First-principles data

Calculations on BiSb3Se3Te3 (space group R3m) (-1.6% uniaxial strain along [100]) with PBE+D3 yield an energy relative to the unstrained cell of 1.451 meV/atom and a uniaxial stress, positive in tension of -0.896 GPa.
Calculations on Ge3In2O6 (space group I4/mmm) with DFT-HSE06 yield a calculated smallest direct gap of 1.760 eV.
With DFT-r2SCAN, we obtain for Heusler FeCo2Ge (space group Fm-3m) a magnetic moment of 1.50 μB/atom. Measurements on it find a saturation moment per atom of 1.48 μB (Heusler).
With DFT-PBE, we obtain for Au₂LaSi₂ (space group I4/mmm) (on the lattice of LaCu2Si2) (remark: without LO-TO splitting) a highest zone-center phonon of 530 cm-1.
Calculations on GaNaK₂Cl₆ (space group Fm3̄m) with DFT-PBEsol (remark: doubtful) yield a mean distance from the Na site to its 6 nearest neighbours of 2.667 Å.
With DFT-r2SCAN, we obtain for CrKRb₂F₇ (space group P4/mbm) a magnetic moment of 0.18 μB/atom.
Calculations on ZrHf₂Se₄Te₂ (space group P3m1) (+2% biaxial strain in the (0001) plane) with r2SCAN+D3(BJ) yield a strain normal to the (0001) plane of -1.012 %.
Calculations on AlInCu₂O₄ (space group P3̄m1) with DFT-PBE yield a lattice constant a of 3.110 Å, a lattice constant c of 11.64 Å, a density of 5.668 g/cm³ and a mean distance to the nearest neighbour of 1.916 Å.
With DFT (LDA), we obtain for rock-salt NaCl (space group Fm3̄m) a calculated band gap of 5.16 eV. Experimentally, NaCl (Fm-3m) has a band gap of 9.1 eV.
Calculations on CoEu₃O₄ (space group Pm3̄m) with DFT-PBE yield a density of states within about 0.2 eV of the Fermi level of 1.319 states/eV per atom, a spin polarisation near the Fermi level of 83.05 %, a shear modulus (Hill average) of 55.93 GPa, a Young's modulus (Hill average) of 143.1 GPa, an elastic constant C11 of 209.7 GPa and an elastic constant C12 of 56.93 GPa.
With PET-OMAD-S (machine-learned potential), we obtain for Sn₂Cu₃Ag₃ (space group Pm) a bulk modulus of 103 GPa.
With RPBE, we obtain for a sheet of NbMo2ReS8 (+2% biaxial strain in its plane) a calculated smallest direct gap of 1.115 eV.